First-principles data

compound & symmetry & method & result \\
\hline
GaCo₄Fe₃ & No. 229 & DFT-PBE & volume 11.7 Å³ per atom \\
Sn₄Ni₂Mg & No. 140 & r2SCAN+rVV10 & calculated energy band gap 0.00 eV \\